Computed values

When the reaction TiCl4* + SiI3* → TiCl3* + SiClI3* on Si-terminated TiSi(210) (axes b < c < a) is calculated with optB88-vdW//rev-vdW-DF2 (remark: this method puts whole depositions too far uphill; an adsorbate has partly split), the ΔE_rxn (species adsorbed separately) is 0.51 eV.

We ran harmonic transition-state theory on RPBE//rev-vdW-DF2 on the reaction AlH3(N(CH3)3)* → AlH3* + N(CH3)3* on Ir(111) precovered with 11.6 Al per nm² (simulation cell of 1.03 nm² in the surface plane) (remark: the surface itself rearranges; an adsorbed state may be short-lived; the barrier may be too high, as the path starts above the reactants' lowest state; the saddle has no imaginary mode on a rigid slab; the search may have missed a lower arrangement of the layer; may be too fast, as any rise to the separated fragments isn't counted) and found that its base-10 logarithm of the forward reaction rate constant in s⁻¹ at 200 °C is 8.0, its base-10 logarithm of the forward reaction rate constant in s⁻¹ at 300 °C is 8.8 and its base-10 logarithm of the forward reaction rate constant in s⁻¹ at 400 °C is 9.4.

When LaPdIn2 (space group Cmcm, No. 63) (r²SCAN geometry, a < c < b setting) is calculated with DFT (PBEsol), the product of bulk resistivity and electron mean free path for current along a, with constant mean free path is 18.0 ×10⁻¹⁶ Ω m², the ρλ along the b axis at constant λ is 16.2 ×10⁻¹⁶ Ω m², the ρλ along the c axis at constant λ is 17.0 ×10⁻¹⁶ Ω m² and the constant-mean-free-path ρλ (harmonic mean over the three principal axes) is 17.0 ×10⁻¹⁶ Ω m².

We ran DFT (LDA) on layered hexagonal phase of Al0.67Sc0.33N with a boron cation fraction of 2.08%, constrained to stay flat (fully relaxed, single Al31Sc16BN48 SQS) (remark: not checked against measurements) and found that its unit-cell dimension a is 3.386 Å and its c-axis lattice constant is 4.261 Å.

When Ru2Al3 (space group I4/mmm) (r2SCAN structure) is calculated with PBEsol + Boltzmann transport with a constant mean free path (remark: the same calculation in r2SCAN missed its lab check; so anisotropic that a polycrystal's value can lie far from the mean), the ordinary RH (B ∥ a, B → 0, 295 K) is 2.99 ×10⁻¹⁰ m³/C, the ordinary weak-field Hall coefficient at 295 K with the field along the c axis (negative for electron-like carriers) is 3.72 ×10⁻¹⁰ m³/C and the ordinary RH at 295 K (low-field limit, directional average, negative if electron-like) is 3.24 ×10⁻¹⁰ m³/C.

When an O atom (bonded to 2 In, 1 Ga and 1 Zn at 2.03 to 2.21 Å) in low-density amorphous structure of InGaZnO4 at 4.75 grams per cubic centimetre (quenched structure 1, no defects) is calculated with HSE06 on r²SCAN geometries (remark: such values missed their lab check; a learned potential made the glass), the oxygen-17 quadrupolar coupling C_Q is -1.71 MHz.

When the etch step ClF3(g) → ClF2 (near the surface, with no covalent bond to it) + F (on 1 S), where the ClF2 is held as an anion (ClF3 breaking its Cl-F bond) on monolayer WS2 (periodic slab with a lateral area of 1.39 nm²) is calculated with transition-state theory on RPBE//r²SCAN+rVV10 (remark: not checked against measurements), the log10 of the forward rate per vacant site (s⁻¹) from the gas at a reactant partial pressure of 1 Torr and 25 °C is -2.6, the log10 of the forward rate per vacant site (s⁻¹) from the gas at a reactant partial pressure of 1 Torr and 250 °C is -0.5 and the log10 of the forward rate per vacant site (s⁻¹) from the gas at a reactant partial pressure of 1 Torr and 600 °C is 0.8.

When a C atom (bonded to 2 H and 2 C) of intact adsorbed EtCOOH on uncovered (110) face of molybdenum (surface coverage 0.89 nm⁻²) is calculated with PBEsol ΔSCF on r²SCAN+rVV10 geometries (remark: not checked against measurements), the core-level C 1s binding-energy shift (relative to C bonded to 2 H and 2 C in gaseous EtCOOH, after adding the adsorbate-free surface's work function) is -1.47 eV.

When a surface Al atom (bonded to 8 Ni and 5 Al, and to N of the adsorbate; 2.0 Å below the adsorbate-free surface's top heavy atom) beside reacted NF3 (split into N (on Al and Ni) and 3 × F (on Al)) on pristine NiAl(110) (surface coverage 1.08 nm⁻²) is calculated with PBEsol ΔSCF on r²SCAN+rVV10 geometries (remark: its lab check passed, but had no case like this; its calibration, in a metal, may not carry over; other products may be lower), the Al 2p3/2 binding energy (referenced to the Fermi level, calibrated to one measured line) is 72.78 eV.

When gaseous SnCl3(OiPr)⁻ (doublet, anion of: trichloro(isopropoxo)tin) is calculated with ωB97X-D3(BJ), the ∠(Cl–Sn–O)_max is 99 degrees.

When RhOCp adsorbed on Rh(211) is calculated with optB88-vdW//rev-vdW-DF2 (remark: the same calculation in rev-vdW-DF2 missed its lab check; a bond is so stretched that an adsorbate may be little more than its pieces), the formation energy taking Rh(s), CH4(g), H2O(g) and H2(g) as the reference states is 3.92 eV.

When the gas-phase reaction GeMe3(OH) → GeMe2(OH) + Me is calculated with a collision-limit estimate on r²SCAN-D4//PBE0-D3(BJ) (remark: not checked against measurements), the upper-limit estimate of log10(k∞ / s⁻¹) at T = 200 °C is -15.3, the upper-limit estimate of log10(k∞ / s⁻¹) at T = 300 °C is -9.4 and the upper-limit estimate of log10(k∞ / s⁻¹) at T = 400 °C is -5.3.

We ran r²SCAN+rVV10 on Au 5-mer on Si(111) with a complete CH3 termination of one CH3 on every top Si atom (most favorable stacked or standing-up configuration) (remark: the program warned about an electronic state) and found that its minimum intra-cluster Au-Au bond length is 2.60 Å, its shortest distance to a surface H atom is 2.42 Å, its cluster charge by Bader (QTAIM) partitioning is -0.08 e, its ms of the cluster (Hirshfeld, net) is 0.8 μB and its cluster–substrate binding energy excluding the relaxation of the detached cluster (positive = bound) is 0.83 eV.

When interstitial Na in wurtzite AlN (space group P63mc) (charge +1, no free-carrier scattering, 1e20 defects/cm³) is calculated with PBEsol (partly with r²SCAN force constants) + T-matrix and Boltzmann transport (remark: the same calculation in r2SCAN missed its lab check on dopants that give free carriers; the defect's scattering is probably a little low), the mean defect scattering rate of 2 THz phonons is 0.30 ns⁻¹, the mean defect scattering rate of 3 THz phonons is 1.6 ns⁻¹, the mean defect scattering rate of 4 THz phonons is 5.3 ns⁻¹, the mean defect scattering rate of 6 THz phonons is 52 ns⁻¹, the mean defect scattering rate of 8 THz phonons is 120 ns⁻¹ and the mean defect scattering rate of 12 THz phonons is 160 ns⁻¹.

When gaseous ZnEt(tBu) (name: (tert-butyl)(ethyl)zinc) is calculated with ωB97X-D3(BJ), the q_Hirshfeld(Zn) is 0.48 e, the charge on the ethyl moiety from Hirshfeld population analysis is -0.24 e and the Hirshfeld charge on the tert-butyl group is -0.24 e.

We ran DFT (r2SCAN) on tetragonal (P42/nmc) ZrO2 with Sc on 3.12% of the cation sites and Ta on 3.12% of the cation sites (stress-free, one quasi-random Zr30ScTaO64 cell) (remark: not checked against measurements) and found that its tr(ε∞)/3 is 5.08.